Computed values

Crystal  Symmetry  Functional  Result
Pd₂Cu₅Ag₂  C2/m, no. 12  r²SCAN  colour CIELAB (L*) 82; colour CIELAB (a*) 1; colour CIELAB (b*) 6; colour CIELAB (C*) 6
NpHAt₂  R3m, no. 160  r2SCAN+rVV10 shifted to the HSE06 gap  refractive index at 589 nm (across c) 2.50; refractive index at 589 nm (along c) 2.52
TiFe₆Al  P4/mmm, no. 123  r²SCAN  formation energy -0.11 eV per atom
BaGa2Te4  P4/nbm  r2SCAN+rVV10  mean Bader basin volume (Ba) 29.0 Å³; mean Bader basin volume (Ga) 16.9 Å³; mean Bader basin volume (Te) 44.0 Å³